| Crystal | Symmetry | Theory | Remark | Absorption threshold for vertical transitions at α = 1 μm⁻¹ [eV] | Computed absorption edge offset above Eg [eV] | Absorption threshold for vertical transitions at α = 10 μm⁻¹ [eV] | Absorption coefficient at 589 nm from direct transitions [per μm] | Ideal solar cell efficiency for a 0.5 μm thick absorber with direct absorption only [%] |
|---|---|---|---|---|---|---|---|---|
| S4I2O15 | P1 | r2SCAN+rVV10 shifted to the HSE06 gap | - | 4.25 | 0.51 | 4.89 | 0.00 | 0.0 |
| K3Ce2ErS6 | C2/m, No. 12 | r2SCAN+rVV10 shifted to the HSE06 gap | 4f levels left out | 3.01 | 0.07 | 5.46 | 0.00 | 3.9 |
| TlNb(AsO4)2 | P-3m1, No. 164 | r2SCAN shifted to the HSE06 gap | - | 4.18 | 0.33 | 4.93 | 0.00 | 0.0 |
| K3TmBi2S6 | C2/m | r2SCAN+rVV10 shifted to the HSE06 gap | 4f levels left out | 3.30 | 0.51 | 3.38 | 0.00 | 2.2 |
| C3H12B5NO10 | P-1 | r2SCAN+rVV10 shifted to the HSE06 gap | - | 8.52 | 0.52 | 9.19 | 0.00 | 0.0 |
| Ca(BF4)2 | R-3, No. 148 | r2SCAN+rVV10 shifted to the HSE06 gap | - | 11.24 | 0.24 | 11.76 | 0.00 | 0.0 |
| HgP2H4 | Cc, No. 9 | r2SCAN shifted to the HSE06 gap | - | 3.37 | 0.08 | 3.71 | 0.00 | 1.8 |
| C5H9NO4 | Ibam | r2SCAN+rVV10 shifted to the HSE06 gap | - | 5.18 | 0.00 | 5.21 | 0.00 | 0.0 |
| Ra3SiO5 | I4/mcm | r2SCAN shifted to the HSE06 gap | - | 5.18 | 0.59 | 6.50 | 0.00 | 0.0 |
| C16H16ClNO4 | Cc, No. 9 | r2SCAN+rVV10 shifted to the HSE06 gap | - | 3.98 | 0.01 | 3.98 | 0.00 | 0.0 |
| C12H6MnN2O4 | C2/c, No. 15 | r2SCAN+rVV10 shifted to the HSE06 gap | - | 2.79 | 0.09 | 2.83 | 0.00 | 6.2 |
| RbUTiO5 | C2/c | r2SCAN+U shifted to the HSE06 gap | - | 5.09 | 1.27 | 5.25 | 0.00 | 0.0 |
| PbN2Cl2 | C2/m, No. 12 | r2SCAN+rVV10 shifted to the HSE06 gap | - | 4.69 | 0.70 | 5.18 | 0.00 | 0.0 |
| SrGa2(P2O7)2 | P-1 | r2SCAN shifted to the HSE06 gap | - | 7.47 | 0.75 | 8.31 | 0.00 | 0.0 |
| Y2(SeO3)3 | P63/m | r2SCAN shifted to the HSE06 gap | - | 6.36 | 0.14 | 6.53 | 0.00 | 0.0 |
| Pt(NH3)4Cl2·4NH3 | P21/c | r2SCAN+rVV10 shifted to the HSE06 gap | - | 5.88 | 0.41 | 6.58 | 0.00 | 0.0 |
| Cs3PaCl8 | I-42m, No. 121 | r2SCAN+rVV10 shifted to the HSE06 gap | - | 3.20 | 0.07 | 3.72 | 0.00 | 2.9 |
| RbAgCaCl4 | P21/m, No. 11 | r2SCAN+rVV10 shifted to the HSE06 gap | - | 5.10 | 0.20 | 6.11 | 0.00 | 0.0 |
| RbBeCl3 | Cmc21, No. 36 | r2SCAN+rVV10 shifted to the HSE06 gap | - | 7.21 | 0.30 | 7.97 | 0.00 | 0.0 |
| Rb3TaCl2F6 | C2/m, No. 12 | r2SCAN shifted to the HSE06 gap | - | 5.18 | 0.21 | 8.07 | 0.00 | 0.0 |
| Gd2FeSbO7 | Imma, No. 74 | r2SCAN+U shifted to the HSE06 gap | - | 3.63 | 0.23 | 4.43 | 0.00 | 0.7 |
| CaTi2O2(PO4)2 | Fdd2, No. 43 | r2SCAN shifted to the HSE06 gap | - | 4.73 | 0.37 | 5.06 | 0.00 | 0.0 |
| Y6ZnSi2S14 | P3, No. 143 | r2SCAN shifted to the HSE06 gap | - | 3.39 | 0.30 | 3.74 | 0.00 | 2.0 |
| C11H21NO7 | P21 | r2SCAN+rVV10 shifted to the HSE06 gap | - | 5.99 | 0.56 | 6.57 | 0.00 | 0.0 |
| SrCr2O4 | Pnma, No. 62 | r2SCAN+U shifted to the HSE06 gap | - | 4.39 | 0.51 | 4.80 | 0.00 | 0.0 |
| CdZn3Al8S16 | R3m, No. 160 | r2SCAN shifted to the HSE06 gap | - | 3.61 | 0.17 | 4.89 | 0.00 | 0.9 |
| Ruddlesden-Popper Sr2SnO4 | I4/mmm | r2SCAN shifted to the HSE06 gap | - | 4.93 | 0.42 | 5.79 | 0.00 | 0.0 |
| C7H6ClFN2S | P-1, No. 2 | r2SCAN+rVV10 shifted to the HSE06 gap | - | 4.36 | 0.08 | 4.46 | 0.00 | 0.0 |
| K2(N3)Br | P4/mbm, No. 127 | r2SCAN shifted to the HSE06 gap | - | 5.63 | 0.57 | 6.11 | 0.00 | 0.0 |
| Na4SnO3 | Cc, No. 9 | r2SCAN shifted to the HSE06 gap | - | 3.12 | 0.50 | 3.17 | 0.00 | 4.2 |
| Ca2AlRhO5 | Cmc21, No. 36 | r2SCAN shifted to the HSE06 gap | - | 3.54 | 0.08 | 3.84 | 0.00 | 1.1 |
| ScZr3F15 | R-3c, No. 167 | r2SCAN shifted to the HSE06 gap | - | 7.98 | 0.08 | 8.41 | 0.00 | 0.0 |